Calculated properties

| Formula | Space group | System | Theory | Remark | Result | experiment |
|---|---|---|---|---|---|---|
| tetragonal Ag1 K1 Se1 | P4/nmm, tetragonal | - | PBEsol+D3(BJ) | - | computed E$_{gap}$ 0.45 eV | - |
| cubic Fe7 Rh1 | Im$\bar{3}$m, cubic | neutral Rh vacancy defect, 32-site supercell, μ_Rh at the Rh-rich limit | GGA-PBEsol | - | formation enthalpy 2.24 eV | - |
| tetragonal O3 W1 | P$\bar{4}$2$_{1}$m, tetragonal | Ru-on-W substitution, substituted fraction x = 1/8 | WC | doubtful | M$_{tot}$ per cell 0.445 μB; maximum spin magnetic moment on a single atom 0.223 μB | - |
| TaNbW2 | P4/mmm | - | HSE06 | - | density of electronic states g(E) within roughly 0.4 eV on either side of the Fermi level 0.660 states/eV per atom | - |
| orthorhombic Ca2 O4 Sn1 | Pbam, orthorhombic | Cu-on-Ca substitution, substituted fraction x = 1/8 | HISS | - | computed largest eigenvalue gap in the neighborhood of the Fermi level 4.834 eV; computed energy gap between occupied and unoccupied states 4.834 eV; M$_{tot}$ per cell 1 μB; maximum spin magnetic moment on a single atom 0.780 μB | undoped Ca2 O4 Sn1 (Pbam): band gap 5.05 eV |
| Ti2RhC | R-3m | (11-20) surface, 5.9 Å film | HSE06 | - | computed E$_{gap}$ 0.00 eV | - |
| Au2 Cu8 Ge1 | - | (100) film, film thickness ~13 Å, plane indexed on the ordered lattice, Pt replacing the outermost Au atoms | GGA-PBEsol | - | density of electronic states g(E) within roughly 0.2 eV on either side of the Fermi level 0.362 states/eV per atom | - |
| orthorhombic Co2 N1 | Pnnm, orthorhombic | - | WC | doubtful: the average over energy may be far from the value at the Fermi level itself, and can even change the other way | density of electronic states g(E) within roughly 0.2 eV on either side of the Fermi level 0.860 states/eV per atom | - |
| AgIn5 | Cmmm | (010) surface, 19.6 Å film | r²SCAN | - | work function φ 4.16 eV | - |
| monoclinic Ag3 Al7 (110) surface | C2/m, monoclinic | 11.5 Å thick | vdW-DF-C09 | - | density of electronic states g(E) within roughly 0.2 eV on either side of the Fermi level 0.369 states/eV per atom | - |
| Li4NbFe3O12 | P2 | Ru substituting for Fe (site 2 of 3), 1 in 6 | GGA-PBEsol | not the ground state; doubtful | M$_{tot}$ per cell 12 μB; maximum spin magnetic moment on a single atom 2.111 μB | - |
| Co2PtNi | P4/mmm | neutral Co-on-Pt antisite, 32-atom cell, from the pure elements | GGA-PBEsol | - | formation enthalpy 0.40 eV | - |
| orthorhombic Co5 Nb1 Ru1 W1 | Pmm2, orthorhombic | neutral Nb vacancy defect, 32-atom cell, μ$_{i}$ = μ$_{i}$(pure element) | TM | doubtful: it includes the strain energy of another functional's geometry | formation enthalpy 4.51 eV | - |
| Ti2CoAl3 | P63/mmc | Ru substituting for Co, 25% Ru | SOGGA | - | density of electronic states g(E) within roughly 0.4 eV on either side of the Fermi level 0.970 states/eV per atom; spin polarization near the Fermi level 2.98 %; M$_{tot}$ per cell 5.606 μB; maximum spin magnetic moment on a single atom 0.470 μB | - |
| monoclinic Co2 La4 Mg3 | P2/m, monoclinic | - | HSE03 | - | computed E$_{gap}$ 0.00 eV | - |
| triclinic I4 Ra1 | P$\bar{1}$, triclinic | S-on-I substitution (site 2 of 4), substituted fraction x = 1/24 | r²SCAN | - | lattice parameter a 6.031 Å; unit cell dimension b 8.802 Å; c-axis length 9.320 Å; average distance from the impurity site to its closest neighbour 2.392 Å; relative change in volume per atom -0.561 % | - |